{"compound": "RhScLi2O4", "space_group": "P2/m", "system": "Co-for-Li substitution (Co_Li) (site 2 of 2), site fraction 1/8", "method": "DFT-PBEsol", "substitution energy E_sub [eV]": 4.0}
{"compound": "Ni2ZrSi2", "space_group": "P4/nmm", "system": "Hf-for-Zr substitution (Hf_Zr), site fraction 1/8", "method": "MACE-MPA-0 (machine-learned potential)", "substitution energy E_sub [eV]": 0.3}
{"compound": "SnGe4Se2Te3", "space_group": "R3m", "system": "Sb-for-Se substitution (Sb_Se) (site 1 of 2), site fraction 1/8", "method": "vdW-DF-cx", "remark": "doubtful: it includes the strain energy of another functional's geometry", "substitution energy E_sub [eV]": 0.8}
{"compound": "In7PAsSb5", "space_group": "P1", "system": "Bi-for-Sb substitution (Bi_Sb) (site 4 of 5), site fraction 1/10", "method": "optB88-vdW", "remark": "doubtful: it includes the strain energy of another functional's geometry", "substitution energy E_sub [eV]": 0.3}
{"compound": "Al2CuPd", "space_group": "P4/mmm", "system": "Pt-for-Cu substitution (Pt_Cu), site fraction 1/8", "method": "DFT-HSE06", "remark": "doubtful: it includes the strain energy of another functional's geometry", "substitution energy E_sub [eV]": -1.9}
{"compound": "Sr2SeBr2", "system": "S-for-Br substitution (S_Br) in a sheet, site fraction 1/14", "method": "DFT-HSE06", "substitution energy E_sub [eV]": 2.7}
{"compound": "Ni2La2GeAs", "space_group": "P-6m2", "system": "In-for-Ge substitution (In_Ge), site fraction 1/4", "method": "DFT-PBEsol", "substitution energy E_sub [eV]": 1.5}
{"compound": "NiFeZr4", "space_group": "I422", "system": "Li-for-Ni substitution (Li_Ni), site fraction 1/4", "method": "r²SCAN+rVV10", "substitution energy E_sub [eV]": 2.2}
{"compound": "Al5Sb3Te3", "space_group": "Pm", "system": "P-for-Te substitution (P_Te) (2-fold site), site fraction 1/9", "method": "vdW-DF2", "remark": "doubtful: it includes the strain energy of another functional's geometry", "substitution energy E_sub [eV]": 0.9}
{"compound": "hexagonal HgO", "system": "Mn-for-Hg substitution (Mn_Hg), site fraction 1/12", "method": "DFT-HSE06", "remark": "doubtful: it includes the strain energy of another functional's geometry", "substitution energy E_sub [eV]": -2.3}
{"compound": "Al4In2As3Sb3", "space_group": "P1", "system": "Sn-for-As substitution (Sn_As) (next to 3 Al and 1 In), site fraction 1/6", "method": "SevenNet-0 (machine-learned potential)", "substitution energy E_sub [eV]": 1.1}
{"compound": "BiSbOS2", "space_group": "Cmme", "system": "As-for-S substitution (As_S) (4-fold site), site fraction 1/12", "method": "r²SCAN+D3(BJ)", "remark": "doubtful", "substitution energy E_sub [eV]": 1.2}
{"compound": "NbZr3HfN5", "space_group": "Cm", "system": "C-for-N substitution (C_N) (site 5 of 5), site fraction 1/15", "method": "DFT-HSE06", "remark": "doubtful", "substitution energy E_sub [eV]": 0.9}
{"compound": "CdYbGe", "space_group": "P31m", "system": "Hg-for-Cd substitution (Hg_Cd), site fraction 1/9", "method": "DFT-HSE06", "remark": "doubtful: it includes the strain energy of another functional's geometry", "substitution energy E_sub [eV]": 0.1}
{"compound": "CsRb2IrO4", "space_group": "I-4m2", "system": "N substituting for O, 1 in 16", "method": "DFT-PBEsol", "remark": "doubtful", "substitution energy E_sub [eV]": 3.0}
{"compound": "Y3AlC3", "space_group": "Pmma", "system": "O substituting for C (next to 1 Al), 1 in 12", "method": "MACE-MPA-0 (machine-learned potential)", "substitution energy E_sub [eV]": -4.3}
{"compound": "GaCu7Si2", "space_group": "I4/mmm", "system": "Li-for-Ga substitution (Li_Ga), site fraction 1/5", "method": "DFT-HSE06", "substitution energy E_sub [eV]": 0.1}
{"compound": "InN", "space_group": "F-43m", "system": "W-for-In substitution (W_In), site fraction 1/27", "method": "DFT-HSE06", "remark": "doubtful: it includes the strain energy of another functional's geometry", "substitution energy E_sub [eV]": 1.0}
{"compound": "GaNi2Sc3", "space_group": "P4/mmm", "system": "Cu-for-Ni substitution (Cu_Ni), site fraction 1/8", "method": "DFT (LDA)", "remark": "doubtful: it includes the strain energy of another functional's geometry", "substitution energy E_sub [eV]": 0.4}
{"compound": "Cs5Hg19", "space_group": "I4/m", "system": "Al substituting for Hg (4-fold site), 1 in 19", "method": "PET-OMat-S (machine-learned potential)", "substitution energy E_sub [eV]": 0.8}
{"compound": "Sr2GeO4", "space_group": "P21/c", "system": "Rb substituting for Sr (8-fold site), 1 in 8", "method": "DFT-r2SCAN", "substitution energy E_sub [eV]": 5.3}
{"compound": "Ba2Au2SnAs", "space_group": "P-6m2", "system": "Ga substituting for As, 1 in 4", "method": "DFT-PBEsol", "remark": "doubtful", "substitution energy E_sub [eV]": 1.0}
{"compound": "ThBrCl", "space_group": "P21/m", "system": "I-for-Br substitution (I_Br), site fraction 1/8", "method": "MACE-MPA-0 (machine-learned potential)", "remark": "doubtful: it includes the strain energy of another functional's geometry", "substitution energy E_sub [eV]": 0.5}
{"compound": "Sn3AgHf5", "space_group": "P63/mcm", "system": "Zr-for-Hf substitution (Zr_Hf) (7-fold site), site fraction 1/20", "method": "DFT-PBEsol", "substitution energy E_sub [eV]": -0.3}
{"compound": "ZnSnSb2", "space_group": "I-42d", "system": "Al substituting for Sn, 1 in 8", "method": "DFT (LDA)", "remark": "doubtful: it includes the strain energy of another functional's geometry", "substitution energy E_sub [eV]": -0.2}
{"compound": "MoWTa2S8", "space_group": "P-6m2", "system": "Sb-for-W substitution (Sb_W), site fraction 1/4", "method": "rev-vdW-DF2", "substitution energy E_sub [eV]": 4.8}
{"compound": "Al2ScYN4", "space_group": "R3m", "system": "Pb-for-Y substitution (Pb_Y), site fraction 1/4", "method": "r²SCAN+rVV10", "substitution energy E_sub [eV]": 6.1}
{"compound": "bixbyite In2O3", "space_group": "Ia-3", "system": "Lu-for-In substitution (Lu_In) (site 1 of 2), site fraction 1/16", "method": "DFT-PBEsol", "substitution energy E_sub [eV]": -4.6}
{"compound": "NbAu3Te4", "space_group": "P-43m", "system": "Mg-for-Au substitution (Mg_Au), site fraction 1/12", "method": "mBEEF", "substitution energy E_sub [eV]": 0.2}
{"compound": "AlRuZr4C2", "space_group": "P-6m2", "system": "Ge-for-C substitution (Ge_C), site fraction 1/8", "method": "DFT-PBEsol", "substitution energy E_sub [eV]": 2.9}
{"compound": "kesterite-type SnZnCu2S4", "system": "Pt-for-Zn substitution (Pt_Zn), site fraction 1/4", "method": "r²SCAN+rVV10", "substitution energy E_sub [eV]": 2.5}
{"compound": "WSe6ICl6", "space_group": "P-1", "system": "P substituting for Se (site 3 of 3), 1 in 12", "method": "r²SCAN+D3(BJ)-ATM+SOC", "remark": "doubtful: it includes the strain energy of another functional's geometry", "substitution energy E_sub [eV]": 0.5}